{"compound": "TaCu3Al2", "space_group": "P4/mmm", "method": "optPBE-vdW", "average DOS within approximately ±0.2 eV of the Fermi level [states/eV per atom]": 0.318}
{"compound": "CaCd3Al", "space_group": "I4mm, No. 107", "system": "2 GPa", "method": "HSE", "computed bandgap [eV]": 0.00}
{"compound": "As3PTe6", "space_group": "Cm, No. 8", "method": "HSE06+D3(BJ)", "computed bandgap [eV]": 0.43}
{"compound": "NaBZrO4", "space_group": "I-4", "method": "PBEsol+SOC", "computed bandgap [eV]": 4.21}